Calculated properties

Zn_6 on Mo(110)-(2×1)-O (0.5 ML, threefold hollow sites), lowest-energy structure found, unreacted with the surface / DFT (PBEsol) (remark: the same calculation in r2SCAN+rVV10 missed its lab check; a larger cell may hold a lower, longer shape; the flat form isn't level) / cluster binding energy per atom vs. separated adatoms on the surface (positive = bound): 0.22 eV / dissociation energy for loss of one atom as an isolated adatom: 0.31 eV / formation energy per atom with respect to bulk metal: 0.32 eV / binding energy per atom relative to free atoms (positive = bound): 1.26 eV / energy to split into supported clusters of 3 and 3 atoms: -0.11 eV
hydroxylated α-Al2O3(0001), with 15.3 bridging OH per nm², reaction (O)2AlEt* + H2O → (O)2Al(OH)* + C2H6 (co-reactant's ligand exchange; following O-H* + AlEt3 → O-AlEt2* + C2H6 and then O-H* + O-AlEt2* → (O)2AlEt* + C2H6; the grafted Al is bonded to two O and one OH of the surface), 1.37 nm² cell / HSE06-D3(BJ)//r2SCAN+rVV10 (remark: r2SCAN+rVV10 missed its lab check on barriers) / surface reaction barrier from the adsorbed reactant, E_act: 1.08 eV / ΔE_TS with reactants at infinite separation as reference: 0.45 eV / backward barrier from the adsorbed products: 2.19 eV
amorphous In-Ga oxide (In:Ga = 1:1), O atom (bonded to 3 In and 1 Ga; 3.15 Å from the defect) at an O vacancy with one H 3.4 Å away (charge -1; as H on metal; the missing O was bonded to 3 In and 1 Ga; the metals nearest to the vacant site are In at 1.5 Å, In at 2.0 Å, Ga at 2.2 Å, In at 3.3 Å and Ga at 3.6 Å) / r2SCAN meta-GGA (remark: not checked against measurements; a learned potential made the glass; metals trap two of the electrons, and in HSE06 such forms are almost never as stable as charge +1; without the cell's charged background, about 0.2 eV higher per unit of positive charge; with the core hole its sign may differ) / initial-state O 1s binding energy relative to the average for oxygen in the defect-free film: 0.29 eV / initial-state chemical shift of the O 1s XPS binding energy from the same atom's defect-free value: -0.13 eV
wurtzite-type AlN with magnesium substituted on 8.33% and silicon on 8.33% of the cation sites, (0001) film biaxially strained by 0%, one Al₄₀Mg₄Si₄N₄₈ SQS, P reversal in 48 f.u., lowest path found, path unconstrained / DFT-LDA (remark: not checked against measurements) / energy barrier for polarization reversal: 84.4 meV per formula unit
beta-CSi, substitutional Ga on the C site, +2 charge state with 3 unpaired e⁻ / r2SCAN + T-matrix (remark: not checked against measurements; the defect's scattering is probably a little low; a charged defect's resonance can depend on the cell's size; leaves out scattering by the defect's spin or reorientation) / lowest resonance frequency in phonon scattering from the phase shifts, including broad resonances: 4.2 THz
Mn segregated to the coincidence interface between Ru(0001) and TiN(001), 1 solute per 1.01 nm², 16:11 surface unit cell match, twist angle 4.3°, TiN strain 3.1% and -0.2% / r2SCAN meta-GGA (remark: not checked against measurements; an idealized interface, with no sites tried inside the TiN) / free-surface segregation energy, solute on the TiN fracture surface, referenced to a substitutional site in bulk ruthenium (negative if bound): 1.82 eV
short-circuited W(110)/Pca2_1-HfO₂(001)/W(110) heterostructure, 8 cation planes thick, bcc W strained to fit the film, abrupt single-domain model, polarization counted from cubic fluorite, with 1 O removed for each outermost cation at its top interface, polarized toward the top interface / LDA on r2SCAN+rVV10 geometries (remark: not checked against measurements) / Δ(E_CBM − E_F) at the top interface relative to the stoichiometric termination: -1.43 eV
gaseous WOCl, name: chlorooxotungsten / G0W0@ωB97X-D3(BJ)//ωB97X-D3(BJ) (remark: not checked against measurements) / binding energy of occupied level 1, counted from the highest, with levels of like energy grouped: 9.1 eV / binding energy of occupied level 2, counted from the highest, with levels of like energy grouped: 9.5 eV / binding energy of occupied level 3, counted from the highest, with levels of like energy grouped: 9.8 eV / binding energy of occupied level 4, counted from the highest, with levels of like energy grouped: 12.2 eV / binding energy of occupied level 5, counted from the highest, with levels of like energy grouped: 12.3 eV / binding energy of occupied level 6, counted from the highest, with levels of like energy grouped: 12.4 eV